Calculated properties

With r2SCAN+rVV10, we obtain for a surface F atom (bonded to 2 Hf; 3.1 Å below the adsorbate-free surface's top heavy atom) beside intact adsorbed MgCp2 on fluorinated monoclinic HfO2(-111), with 18.3 F per nm² (coverage 0.76 per nm²) (remark: the surface is metastable, as it has a lower form; partly dissociated, with a bond stretched by over 18%; a bond of the surface opens) a shortest bond length F-Hf of 2.05 Å and a longest bond length F-Hf of 2.07 Å.